r2SCAN on r2SCAN+rVV10 geometries gives the reaction Si-Si + HCl → Si-Cl + H-Si of one molecule with one Si-Si bond in amorphous SiOₓ with x = 1.5 (modelled as Si44O66) (at one 2.3 Å bond picked for a low transition state, with the attacked Si bonded to 2 O and 2 Si, and the leaving Si to 3 O and 1 Si at angles of 107°, 108° and 116° to the bond) (remark: not checked against measurements; the glass is a bond-switching model) an energy of the pre-reaction complex relative to the gas-phase molecule and the bare glass of -0.14 eV. PBE0-D3(BJ) on r2SCAN+rVV10 geometries predicts that the reaction Ca-O + H2 → Ca-H + H-O of one molecule with one Ca-O bond in CaMgSi$_2$O$_6$ in the amorphous state (one typical bond of length 2.36 Å, attacked Ca linked to 6 O, leaving O linked to 1 Si, 1 Mg and 1 Ca making 104° and 129° with the bond) (remark: not checked against measurements; a learned potential made the glass; the search is unsure in glasses with a metal) has an energy of the pre-reaction complex relative to the gas-phase molecule and the bare glass of -0.06 eV. r2SCAN on r2SCAN+rVV10 geometries gives the reaction Ta-N + NH3 → Ta-NH2 + H-N of one molecule with one Ta-N bond in amorphous Ta3N5 (at one 2.2 Å bond picked for a low transition state and for a low product, with the attacked Ta bonded to 6 N, and the leaving N to 3 Ta at angles of 94° and 172° to the bond) (remark: not checked against measurements; a learned potential made the glass; other bonds change too; the search is unsure in glasses with a metal) an energy of the pre-reaction complex relative to the gas-phase molecule and the bare glass of 0.90 eV. PBE0-D3(BJ) on r2SCAN+rVV10 geometries gives the reaction S-S + HCl → S-Cl + H-S of one molecule with one S-S bond in GeS$_2$ in the amorphous state (at one 2.06 Å bond picked for a low transition state, with the attacked S bonded to 1 S and 1 Ge, and the leaving S to 2 S at an angle of 107° to the bond) (remark: not checked against measurements; a learned potential made the glass) an energy of the pre-reaction complex relative to the gas-phase molecule and the bare glass of -0.18 eV. PBE0-D3(BJ) on r2SCAN+rVV10 geometries gives the reaction Si-F + H2S → Si-SH + HF of one molecule with one Si-F bond in Si$_{36}$F$_8$O$_{68}$ model of FSG (SiOF) containing 7 atom % F (attack at a single representative 1.58 Å bond, on a four-coordinate Si with F at 1.58 Å and O at 1.61, 1.61 and 1.61 Å, departing F bound to 1 Si) (remark: not checked against measurements; the glass is a bond-switching model) an energy of the pre-reaction complex relative to the gas-phase molecule and the bare glass of 0.77 eV. r2SCAN+rVV10 predicts that the reaction Si-C + H2S → Si-SH + H-C of one molecule with one Si-C bond in amorphous Si$_{42}$C$_{10}$O$_{64}$ cell representing H-free SiOC with 9 at.% C (for a representative 1.88 Å bond between the Si under attack (bound to 2 O, 2 C) and the leaving-group C (bound to 4 Si, at 87°, 109° and 139° to the bond)) (remark: not checked against measurements; the glass is a bond-switching model) has an energy of the pre-reaction complex relative to the gas-phase molecule and the bare glass of -0.46 eV. rev-vdW-DF2 on r2SCAN+rVV10 geometries predicts that the reaction Hf-O + H2 → Hf-H + H-O of one molecule with one Hf-O bond in amorphous Hf2Si2O5N2 (at one 2.33 Å bond picked as typical, with the attacked Hf bonded to 5 O and 2 N, and the leaving O to 1 Si and 2 Hf at angles of 87° and 108° to the bond) (remark: not checked against measurements; a learned potential made the glass; the search is unsure in glasses with a metal) has an energy of the pre-reaction complex relative to the gas-phase molecule and the bare glass of 0.46 eV. PBE0-D3(BJ) on r2SCAN+rVV10 geometries predicts that the reaction Zn-O + H2 → Zn-H + H-O of one molecule with one Zn-O bond in amorphous InGaZnO4 (at one 1.99 Å bond picked for a low product, with the attacked Zn bonded to 4 O, and the leaving O to 1 Ga, 1 Zn and 1 In at angles of 100° and 116° to the bond) (remark: not checked against measurements; a learned potential made the glass; other bonds change too; the search is unsure in glasses with a metal; includes a lasting rearrangement of the glass) has an energy of the pre-reaction complex relative to the gas-phase molecule and the bare glass of 0.81 eV.